Compound; Symmetry; System; Theory; Remark; Result
diffusion of the Ru self-interstitial along the Σ5 (310)[001] symmetric tilt grain boundary in CsCl-type RuAl; -; -; RPBE; "not checked against measurements; may depend on the cell's width"; "activation energy for migration along [001] 0.44 eV; activation energy for migration along [1-30] 0.99 eV; lowest-direction migration energy relative to bulk 0.38 eV; migration barrier in the easiest direction minus the bulk's, plus the segregation energy -3.04 eV"
N1 V1; P-6m2; Ru interstitial migration; RPBE on r2SCAN geometries; "not checked against measurements; a lower path may be missing"; "E_m along [001] 1.01 eV; upper bound on the 3D migration barrier 1.14 eV; highest saddle-point energy along the Ru diffusion path relative to bulk Ru 12.46 eV; E_m for the direct interstitial mechanism, solute never residing on a host site 0.41 eV"
rutile GeO2; P42/mnm; Cl migration by the interstitial mechanism, path: the lowest for long-range travel along one line, charge +1; HSE; not checked against measurements; migration barrier 0.86 eV
Ni1 Si1; Pnma; Pd diffusing by the vacancy mechanism, on Si's site, paired with a vacancy of Si, axes b < a < c; optB86b-vdW on r2SCAN geometries; "not checked against measurements; an upper bound; activation energies built on it missed their lab check"; "E_m along [010] 1.28 eV; upper bound on the 3D migration barrier 1.49 eV; maximum saddle-point energy of the dopant-moving jumps, with the lowest dopant–vacancy pair as zero 0.52 eV"
diffusion of the Al self-interstitial along the metastable form of the coincidence interface of Al3Sc(111) with N-terminated wurtzite AlN(000-1); -; matched at 4:13 surface cells, rotated by 13.9°, AlN strained by 3.2% and 3.2%; RPBE; "the same calculation in r2SCAN missed its lab check; an idealized interface; may depend on the cell's width; the clean interface may be only metastable"; "activation energy for migration along [10-1] 1.43 eV; activation energy for migration along [-12-1] 1.43 eV; lowest-direction migration energy relative to bulk 1.38 eV; migration barrier in the easiest direction minus the bulk's, plus the segregation energy -1.34 eV"
Mo1 Si2; I4/mmm; Si diffusion via vacancies, self-diffusion; PBEsol on r2SCAN geometries; "not checked against measurements; activation energies built on it missed their lab check"; "activation energy for migration within the (001) plane 0.57 eV; upper bound on the 3D migration barrier 1.21 eV"
diffusion of the Co self-interstitial along the coincidence interface of B20 CoSi(001) with TiN(001); -; matched at 4:9 surface cells, rotated by 0°, TiN strained by -2.4% and -2.4%; RPBE; "the same calculation in r2SCAN missed its lab check; an idealized interface; a path might leave an antisite behind; not relaxed in its magnetic state; the interface was relaxed in a higher electronic state"; "activation energy for migration along [100] 1.43 eV; activation energy for migration along [010] 1.43 eV; lowest-direction migration energy relative to bulk 0.21 eV; migration barrier in the easiest direction minus the bulk's, plus the segregation energy -4.01 eV"
Cu; Fm-3m; Ir diffusing by the vacancy mechanism, on Cu's site, paired with a vacancy of Cu; optB86b-vdW on r2SCAN geometries; not checked against measurements; "migration barrier in all three dimensions 1.41 eV; maximum saddle-point energy of the dopant-moving jumps, with the lowest dopant–vacancy pair as zero 1.41 eV; E_b(solute–vacancy), with E_b > 0 for attraction 0.03 eV"